Calculated properties

Calculations on a Se-on-S substitution (Se_{S}) (next to 2 Cd and 2 Mg) in ordered Mg0.25Cd0.75S (P-4m2) (1 in 16) with r2SCAN+D4 (remark: doubtful: it includes the strain energy of another functional's geometry) yield a substitution energy of 0.36 eV. With MACE-MPA-0 (machine-learned potential), we obtain for Rb substituting for Cs (next to 2 Br, 3 Cl and 1 H) in Cs4HCl2Br (P2/m) (1 in 16) a substitution energy of 0.07 eV.